Computed values

With r²SCAN, we obtain for Sc₃Zr₂ [C2/m, no. 12] a net magnetization of 0.13 T and a spin polarization P at the Fermi energy of -2 %.

With r²SCAN, we obtain for Al₈Ga₂Hf [Immm, no. 71] a real dielectric function ε1(633 nm) of -11 and a dielectric loss factor ε″ at 633 nm wavelength of 36.

With HSE, we obtain for C₅H₄ClNO₃S [P2₁/c, no. 14] a calculated E_gap of 4.3 eV.

With r2SCAN+U shifted to the HSE06 gap, we obtain for Mg₂Mn₃O₇ [P1̄, no. 2] a calculated absorption threshold measured from the band-gap energy of 0.16 eV, an absorption threshold for vertical transitions at α = 10 μm⁻¹ of 2.51 eV, an α_dir(589 nm) of 0.00 per μm and an ideal solar conversion efficiency of a 0.5 micron thick PV cell without phonon-assisted absorption of 14.1 %.